Simulation summary

Compound, System, Theory, Remark, Result
amorphous Ga-Zn-O with Ga:Zn = 5:1, "Ga atom (bonded to 5 O; 3.54 Å from the defect) at an O vacancy holding one H (charge +1; as H on metal; the missing O was bonded to 2 Ga and 1 Zn; nearest metals Ga at 1.6 Å, Zn at 2.3 Å, Ga at 2.8 Å, Ga at 2.8 Å and Ga at 3.2 Å)", LAK on r2SCAN geometries, such values missed their lab check; a learned potential made the glass, ⁷¹Ga quadrupole coupling C_Q (eQV_zz/h) -16.9 MHz
amorphous In-Ga-O with In:Ga = 1:5, "Ga atom (bonded to 5 O; to 4 O without the defect; 2.69 Å from the defect) at interstitial H (charge -1; as a hydroxyl; nearest metals Ga at 2.3 Å, Ga at 2.5 Å, Ga at 2.6 Å, Ga at 2.7 Å and Ga at 2.7 Å)", HSE06 on r2SCAN geometries, "such values missed their lab check; a learned potential made the glass; metals trap two of the electrons, and in HSE06 such forms are almost never as stable as charge +1; includes a lasting rearrangement of the glass", ⁷¹Ga quadrupole coupling C_Q (eQV_zz/h) -24.5 MHz
amorphous Ga-Zn-O with Ga:Zn = 2:1, "Ga atom (bonded to 4 O; to 5 O without the defect; 2.46 Å from the defect) at an O vacancy (charge +2; the missing O was bonded to 3 Ga; nearest metals Ga at 1.7 Å, Ga at 1.9 Å, Ga at 2.5 Å, Ga at 3.3 Å and Zn at 3.3 Å)", LAK on r2SCAN geometries, such values missed their lab check; a learned potential made the glass; includes a lasting rearrangement of the glass, ⁷¹Ga quadrupole coupling C_Q (eQV_zz/h) 33.9 MHz
"amorphous multicomponent oxide with In, Ga and Zn cations in a mole ratio of 1:4:1", "Ga atom (bonded to 5 O at 1.91 to 2.02 Å), quenched structure 5, no defects", r2SCAN with semicore states, such values missed their lab check; a learned potential made the glass, ⁷¹Ga quadrupole coupling C_Q (eQV_zz/h) 17.4 MHz
"amorphous multicomponent oxide with In, Ga and Zn cations in a mole ratio of 1:3:2", "Ga atom (bonded to 4 O; 3.21 Å from the defect) at an O vacancy holding one H (charge +1; as H on metal; the missing O was bonded to 2 In and 1 Ga; nearest metals In at 1.9 Å, In at 2.1 Å, Ga at 2.8 Å, Zn at 3.3 Å and Ga at 3.4 Å)", r²SCAN, such values missed their lab check; a learned potential made the glass, ⁷¹Ga quadrupole coupling C_Q (eQV_zz/h) 12.1 MHz; quadrupole asymmetry parameter η 0.23
amorphous Ga2O3, "Ga atom (bonded to 4 O; 3.85 Å from the defect) at an O vacancy (charge 0; the missing O was bonded to 4 Ga; nearest metals Ga at 2.0 Å, Ga at 2.1 Å, Ga at 2.3 Å, Ga at 2.3 Å and Ga at 3.1 Å)", r²SCAN, such values missed their lab check; a learned potential made the glass, ⁷¹Ga quadrupole coupling C_Q (eQV_zz/h) 18.8 MHz; quadrupole asymmetry parameter η 0.39
"amorphous multicomponent oxide with In, Ga and Zn cations in a mole ratio of 1:2:1", "Ga atom (bonded to 4 O at 1.80 to 1.95 Å), quenched structure 7, no defects", r2SCAN with semicore states, such values missed their lab check; a learned potential made the glass, ⁷¹Ga quadrupole coupling C_Q (eQV_zz/h) -22.7 MHz
amorphous In-Ga-O with In:Ga = 1:2, "Ga atom (bonded to 4 O; 2.61 Å from the defect) at interstitial H (charge -1; as a hydroxyl; nearest metals Ga at 2.4 Å, Ga at 2.6 Å, In at 2.7 Å, Ga at 2.9 Å and In at 2.9 Å)", HSE06 on r2SCAN geometries, "such values missed their lab check; a learned potential made the glass; metals trap two of the electrons, and in HSE06 such forms are almost never as stable as charge +1; includes a lasting rearrangement of the glass", ⁷¹Ga quadrupole coupling C_Q (eQV_zz/h) 21.1 MHz